DFT results

With r2SCAN+rVV10, we obtain for NiTa₃O₈ in Cm a magnetic moment of 0.17 μB per atom. Calculations on AgAu3O4 in P-1 (P-1 order with 57% unlike pairs) with SOGGA yield a density of states within about 0.4 eV of the Fermi level of 0.374 states/eV per atom. With OFR2, we obtain for VZr₂HfN₄ in C2 (spins ferromagnetic) (remark: doubtful: it includes the strain energy of another functional's geometry) a formation energy of -1.77 eV per atom. With PBEsol, we obtain for 36H-carborundum (-2.25% biaxial strain in the (0001) plane) an electron effective mass of 0.53 electron masses. As measured, unstrained SiC (α, P63mc) has an electron mass of 0.6 m_e (averaged effective mass). With HSE06, we obtain for Bi₄Au₃La₃ in I4̄3d (at 2 GPa) a lattice constant a of 10.27 Å, a density of 11.32 g/cm³, a mean distance to the nearest neighbour of 2.966 Å, a shortest distance from Au to its first shell of neighbours of 2.890 Å, a longest distance from Au to its first shell of neighbours of 3.143 Å and a change in volume of -2.575 %. Calculations on PdLaP in P6₃/mmc with HSE06 yield a density of states within about 0.2 eV of the Fermi level of 0.130 states/eV per atom. With GAM, we obtain for Al2B5N4As3 in Imm2 (remark: doubtful: it includes the strain energy of another functional's geometry) a formation energy of 0.26 eV per atom. Calculations on Mo₄V₃ in I4/mmm (+1.5% biaxial strain in the (110) plane) with r²SCAN yield a lattice constant a of 3.076 Å, a lattice constant c of 21.83 Å, a density of 8.632 g/cm³, a mean distance to the nearest neighbour of 2.643 Å, a shortest distance from V to its first shell of neighbours of 2.635 Å and a longest distance from V to its first shell of neighbours of 2.713 Å.